Calculated properties

* interstitial C at a high-Σ asymmetric grain boundary in bcc W (Σ75, (3 -4 0)/(2 -11 10), 52.2°), site no. 43 of 135 in order of increasing energy from a machine-learning potential, 0.66 solutes per nm²: RPBE (remark: not checked against measurements) solute segregation energy with respect to the most stable solute site in bulk W (negative for attraction) -1.54 eV